First-principles data

crystal; symmetry; system; functional; remark; result
orthorhombic Pd2Ta; Fmmm; -; DFT (PBEsol); doubtful: it relaxed to a cell whose proportions differ from the given one's by over 8%; "elastic stiffness constant C33 395.6 GPa; elastic stiffness constant C44 94.11 GPa; Poisson's ratio ν_H in the Hill approximation 0.394; longitudinal acoustic velocity (polycrystalline average) 4.641 km/s; S-wave velocity of the polycrystalline material 1.942 km/s; elastic Debye temperature θ_D 262.1 K"
tetragonal MnMoNbTa; P4mm; (110)-oriented surface, thickness t = 11.0 Å; DFT (r2SCAN); doubtful: the cells may be in different spin or electronic states, so their differences needn't come from the stated change; work function Φ 4.55 eV
trigonal Ga2MoTa3C2; P3m1; Pb_Ga (next to 6 Ga and 6 Ta), 1-in-8 replacement; HSEsol; -; average DOS within approximately ±0.4 eV of the Fermi level 0.329 states/eV per atom
trigonal InYMg; P31m; Cd_Mg, 1-in-9 replacement; DFT (LDA); doubtful: it includes the strain energy of another functional's geometry; substitution energy E_sub -0.19 eV
tetragonal Ag3Zr2; I4/mmm; (110)-oriented surface, thickness t = 9.5 Å; r²SCAN+SOC; -; average DOS within approximately ±0.2 eV of the Fermi level 0.740 states/eV per atom
tetragonal MnCs2F2Cl4; I4/mmm; -; r²SCAN+rVV10; doubtful; directionally averaged hole effective mass (harmonic mean) 1.831 m_0
trigonal ordered GaTe0.375Se0.625; P3m1; -; r²SCAN+D3(BJ); -; "lattice parameter along the a axis 3.878 Å; unit cell dimension c 32.77 Å"
SnGe3Te4; R3m; -; PBE0; -; "calculated maximum gap around the Fermi energy 0.860 eV; calculated HOMO-LUMO gap 0.860 eV"
IrTe5; -; film, in (010) orientation,, ≈8-Å-thick layer; v2-sregTM; -; average DOS within approximately ±0.2 eV of the Fermi level 0.596 states/eV per atom
La2Pd6Sn; P-3m1; (10-11) surface, 7.7 Å film; TM; -; work function Φ 2.93 eV
PtCoGe; P3m1; (11-20) surface, 6.1 Å film; hybrid DFT (HSE06); -; total magnetic moment per atom 0.62 μB/atom
trigonal Hf3S5Te; P31m; atomically thin sheet, 4-layer slab; r²SCAN+D3(BJ); -; energy of cleavage 0.31 J m⁻²
In4P3Sb; R3m; -; PET-OMat-S (machine-learned potential); -; formation energy per atom -0.16 eV per atom
CaLa4Y; P4/mmm; (110) surface, 10.4 Å film; DFT (PBEsol); -; calculated bandgap 0.00 eV
orthorhombic AlCuNi; Cmcm; (010)-oriented surface, thickness t = 17.6 Å; HSEsol; -; average DOS within approximately ±0.2 eV of the Fermi level 0.309 states/eV per atom
CaTi2In3Ga; Fmm2; -; DFT (r2SCAN); -; atomic volume 21.0 Å3/atom